First-principles data

| Formula | Space group | Case | Theory | Volume [Å³/atom] |
|---|---|---|---|---|
| ordered BeTe$_{0.75}$Se$_{0.25}$ | Amm2 | +1% biaxial strain in the (010) plane | AM05 | 22 |
| BaNi$_{2}$Si | Pmmn | - | optB88-vdW | 20 |